{"compound": "(0001) face of beta-Si3N4 carrying 6.0 NH2 sites and 6.0 NH sites per nm²", "system": "band of the bend of NH bonded to two Si (the higher in wavenumber of 2 such; 2 modes per cell) at the reacting site after the step N-H* + SiMe2(NMe2)2 → N-SiMe(NMe2)2* + CH4, simulation cell of 1.5 nm²", "method": "r2SCAN+rVV10", "remark": "such values missed their lab check in r2SCAN+rVV10; the product may have lower forms", "ν̃_harm of the band's lowest-wavenumber component [cm-1]": 1197, "upper end of the band's harmonic frequency range [cm-1]": 1231, "harmonic vibrational frequency for an electric field normal to the surface [cm-1]": 1211, "harmonic vibrational frequency (E ∥ surface) [cm-1]": 1206}
{"compound": "SiO2(101) (α-cristobalite, 4.9 single silanols/nm²)", "system": "band of the C-C stretch of CH3 bonded to C (mixed with the rock of CH3 bonded to C; 2 modes per cell) at the reacting site after the step O-H* + Mo(NtBu)2(NMe2)2 → O-Mo(NtBu)2(NMe2)* + HNMe2, simulation cell of 1.6 nm²", "method": "r2SCAN+rVV10", "remark": "such values missed their lab check in r2SCAN+rVV10; the product may have lower forms", "ν̃_harm of the band's lowest-wavenumber component [cm-1]": 812, "upper end of the band's harmonic frequency range [cm-1]": 816}
{"compound": "hydroxylated m-HfO2(-111) with 2.3 terminal OH, 2.3 bridging OH and 2.3 adsorbed H2O per nm²", "system": "band of the bend of OH bonded to Hf (3 modes per cell), simulation cell of 1.3 nm²", "method": "r2SCAN+rVV10", "remark": "such values missed their lab check in r2SCAN+rVV10", "ν̃_harm of the band's lowest-wavenumber component [cm-1]": 703, "upper end of the band's harmonic frequency range [cm-1]": 711}
{"compound": "hydroxylated bixbyite In2O3(111), with 3.4 bridging OH per nm²", "system": "band of the antisymmetric deformation of CH3 bonded to Si (6 modes per cell) at the reacting site after the step O-H* + SiMe3(NMe2) → O-SiMe3* + HNMe2, 1.8 nm² cell", "method": "r2SCAN+rVV10", "remark": "such values missed their lab check in r2SCAN+rVV10; noisy force constants; the product may have lower forms", "ν̃_harm of the band's lowest-wavenumber component [cm-1]": 1433, "upper end of the band's harmonic frequency range [cm-1]": 1466, "harmonic vibrational frequency for an electric field normal to the surface [cm-1]": 1458, "harmonic vibrational frequency (E ∥ surface) [cm-1]": 1447}